Q: What does r2SCAN meta-GGA give for hexagonal Au2Cu3Sr (P6/mmm, hexagonal)?
A: The states at the Fermi level is 0.37 per eV per atom.

Q: What does r2SCAN meta-GGA give for tetragonal As2Ni4Tb (P42/mnm, tetragonal)?
A: The states at the Fermi level is 0.73 per eV per atom.